DFT results

Al2RhCo in P4/mmm by r²SCAN -> interband ε2 at 0.5 eV 30, interband ε2 at 0.75 eV 20, interband ε2 at 1 eV 21, interband ε2 at 1.25 eV 18, interband ε2 at 1.5 eV 18, interband ε2 at 2 eV 18
Nb6Mo5Si in Immm by r²SCAN -> interband ε2 at 3 eV 23, interband ε2 at 5 eV 16